Simulation summary

| Compound | Symmetry | Functional | Remark | Result |
|---|---|---|---|---|
| β-Zn₂V₂O₇ | C2/m | r2SCAN | elastically unstable | elastic constant (C44) 9.2 GPa; elastic constant (C55) 39.3 GPa; elastic constant (C66) 0.3 GPa; elastic constant (C15) 36.7 GPa; elastic constant (C25) 14.4 GPa; elastic constant (C35) 11.6 GPa |
| C9H18N2O4 | P21 | r²SCAN+rVV10 | - | elastic constant (C46) -2.1 GPa |
| Er₃FeGe₃ | Cmcm | r2SCAN | - | elastic constant (C11) 169 GPa; elastic constant (C12) 45.4 GPa; elastic constant (C13) 62.8 GPa; elastic constant (C22) 198 GPa; elastic constant (C23) 36.3 GPa; elastic constant (C33) 167 GPa |
| In₂S₃ | C2/m | r2SCAN | - | elastic constant (C44) 22.3 GPa; elastic constant (C55) 29.9 GPa; elastic constant (C66) 32.0 GPa; elastic constant (C15) 1.1 GPa; elastic constant (C25) -0.5 GPa; elastic constant (C35) -3.1 GPa |
| CaYIr6B4 | Pmmm | r2SCAN | - | elastic constant (C11) 452 GPa; elastic constant (C12) 154 GPa; elastic constant (C13) 155 GPa; elastic constant (C22) 442 GPa; elastic constant (C23) 156 GPa; elastic constant (C33) 442 GPa |
| C₂₀H₁₈Fe₃N₄O₁₈ | P1̄ | r²SCAN+rVV10 | - | elastic constant (C44) 31.0 GPa; elastic constant (C55) 8.1 GPa; elastic constant (C66) 8.9 GPa; elastic constant (C14) -2.8 GPa; elastic constant (C15) 0.4 GPa; elastic constant (C16) 0.8 GPa |
| orthorhombic SiAs2 | Pbam | r²SCAN+rVV10 | - | elastic constant (C11) 29.6 GPa; elastic constant (C12) 10.3 GPa; elastic constant (C13) 19.3 GPa; elastic constant (C22) 33.2 GPa; elastic constant (C23) 12.3 GPa; elastic constant (C33) 143 GPa |
| Ca3Y3AgS8 | R-3m | r2SCAN | - | elastic constant (C11) 119 GPa; elastic constant (C12) 39.0 GPa; elastic constant (C13) 43.9 GPa; elastic constant (C33) 104 GPa; elastic constant (C44) 48.1 GPa; elastic constant (C14) -12.9 GPa |
| ordered Hg₀.₅Cd₀.₅Te | Cm | r²SCAN+rVV10 | - | elastic constant (C11) 64.9 GPa; elastic constant (C12) 30.6 GPa; elastic constant (C13) 34.5 GPa; elastic constant (C22) 60.6 GPa; elastic constant (C23) 34.9 GPa; elastic constant (C33) 57.9 GPa |
| CsCrCl₃ | C2/c | r²SCAN+U+rVV10 | - | elastic constant (C44) 4.1 GPa; elastic constant (C55) 7.2 GPa; elastic constant (C66) 12.5 GPa; elastic constant (C15) 0.4 GPa; elastic constant (C25) -0.4 GPa; elastic constant (C35) -4.0 GPa |
| LuGe2 | Cmcm | r2SCAN | - | elastic constant (C44) 62.1 GPa; elastic constant (C55) 81.0 GPa; elastic constant (C66) 58.9 GPa |
| Ag2MgInS4 | I-4 | r2SCAN | - | elastic constant (C16) 0.4 GPa |
| CaIrSn | Pnma | r2SCAN | - | elastic constant (C44) 48.9 GPa; elastic constant (C55) 30.9 GPa; elastic constant (C66) 26.9 GPa |
| YFeGe₂ | P2₁/m | r2SCAN | - | elastic constant (C46) -1.1 GPa |
| Na₂S | P6₃/mmc | r2SCAN | - | elastic constant (C11) 58.1 GPa; elastic constant (C12) 49.4 GPa; elastic constant (C13) 15.4 GPa; elastic constant (C33) 34.9 GPa; elastic constant (C44) 21.4 GPa |
| Si(NH3)2F4 | P21/c | r²SCAN+rVV10 | - | elastic constant (C11) 51.7 GPa; elastic constant (C12) 27.1 GPa; elastic constant (C13) 7.0 GPa; elastic constant (C22) 59.0 GPa; elastic constant (C23) 21.5 GPa; elastic constant (C33) 14.2 GPa |
| V₁₁W₂ | R3̄m | r2SCAN | - | elastic constant (C11) 292 GPa; elastic constant (C12) 134 GPa; elastic constant (C13) 120 GPa; elastic constant (C33) 275 GPa; elastic constant (C44) 51.7 GPa; elastic constant (C14) -2.2 GPa |
| LuO(NO₃) | Aem2 | r²SCAN+rVV10 | - | elastic constant (C11) 36.0 GPa; elastic constant (C12) 29.0 GPa; elastic constant (C13) 19.2 GPa; elastic constant (C22) 174 GPa; elastic constant (C23) 36.8 GPa; elastic constant (C33) 183 GPa |
| Ti₂NiPd | Pm | r2SCAN | - | elastic constant (C46) -13.0 GPa |
| Sr2Ni(BO3)2 | C2/m | r²SCAN+U | - | elastic constant (C44) 22.7 GPa; elastic constant (C55) 38.7 GPa; elastic constant (C66) 81.7 GPa; elastic constant (C15) 14.4 GPa; elastic constant (C25) -4.0 GPa; elastic constant (C35) 1.9 GPa |
| CoGaTeO₆ | P4₂nm | r²SCAN+U | - | elastic constant (C11) 299 GPa; elastic constant (C12) 197 GPa; elastic constant (C13) 146 GPa; elastic constant (C33) 511 GPa; elastic constant (C44) 136 GPa; elastic constant (C66) 221 GPa |
| Sr3Rh2Sn4 | C2/m | r2SCAN | - | elastic constant (C11) 68.4 GPa; elastic constant (C12) 48.5 GPa; elastic constant (C13) 26.9 GPa; elastic constant (C22) 104 GPa; elastic constant (C23) 29.2 GPa; elastic constant (C33) 109 GPa |
| RuSeS | Pmn2₁ | r2SCAN | - | elastic constant (C11) 274 GPa; elastic constant (C12) 125 GPa; elastic constant (C13) 62.8 GPa; elastic constant (C22) 250 GPa; elastic constant (C23) 63.5 GPa; elastic constant (C33) 367 GPa |
| AgCr(PO₄)₂ | P1̄ | r²SCAN+U | - | elastic constant (C44) 50.8 GPa; elastic constant (C55) 39.5 GPa; elastic constant (C66) 53.9 GPa; elastic constant (C14) 12.4 GPa; elastic constant (C15) -18.0 GPa; elastic constant (C16) -13.5 GPa |